Calculated properties

Crystal & Symmetry & Case & Functional & Remark & Result \\
\hline
Au2Pb3 & P63/mmc & - & HSE & - & wavenumber of the lowest-lying optical phonon at the Brillouin zone centre (negative if imaginary) 21.80 cm⁻¹ \\
Ti3SnO8 & P2 & +1.5% uniaxial strain along [100], other dimensions held & GGA-PBEsol & - & average electron effective mass 1.51 m₀ \\
CuAlF4 & P-43m & at 4 GPa & B3LYP & - & calculated energy band gap 2.58 eV \\
Hf6Ga2Ge & P4/mmm & - & MS2 & - & calculated energy band gap 0.00 eV \\
InCaI3 & P2_1/m & - & rVV10 & - & volume per atom 41.2 Å^3/atom \\
half-Heusler HfPtPb & F-43m & - & DD-RSH-CAM & - & calculated energy band gap 0.82 eV \\
VHfSe3Te & P3m1 & on the lattice of HfTaSe3Te & rVV10 & - & bulk modulus B 29 GPa \\
AlIrTiCa & P4/nmm & - & GGA-PBEsol & doubtful: the average over energy may be far from the value at the Fermi level itself, and can even change the other way & mean density of states in a window of roughly ±0.2 eV centred on E_F 0.321 states/eV per atom \\
NiCoCeAs2 & P4/nmm & - & r²SCAN & - & formation energy from the elements -0.85 eV atom⁻¹ \\
Ag2Te2S & C2/m & - & GGA-PBEsol & - & mean density of states in a window of roughly ±0.2 eV centred on E_F 0.428 states/eV per atom \\
CaGe4O4 & I41/amd & - & HSE & doubtful: two programs disagree under PBEsol & formation energy from the elements -0.74 eV atom⁻¹ \\
Au5Ag3Ti4 & I4mm & I4mm order with 30% unlike pairs & GGA-PBEsol & - & mean density of states in a window of roughly ±0.4 eV centred on E_F 0.431 states/eV per atom; E − E(Imm2 ordering) 58.23 meV/atom \\